Simulation summary

Within PBE0, AlGaNP (R3m, rhombohedral) (5 GPa) is found to have a computed band gap of 0.94 eV.

Within PBE+D3(BJ), Mo2S7SeV2 (Pm, monoclinic) is found to have a net magnetic moment of 0.12 μB per atom.